Simulation summary

* melt-quenched amorphous InGaZnO4 (quench rate 270 K/ps), O atom (bonded to 3 In and 1 Ga; 3.27 Å from the defect) at interstitial H (charge +1; as a hydroxyl; nearest metals Zn at 2.6 Å, Ga at 2.7 Å, In at 2.7 Å, Zn at 2.7 Å and Zn at 2.8 Å): r²SCAN (remark: not checked against measurements; a learned potential made the glass; without the cell's charged background, about 0.2 eV higher per unit of positive charge; with the core hole its sign may differ) initial-state ΔBE(O 1s) vs. the O mean in the defect-free film 0.04 eV, initial-state chemical shift of the O 1s XPS binding energy from the same atom's defect-free value 0.09 eV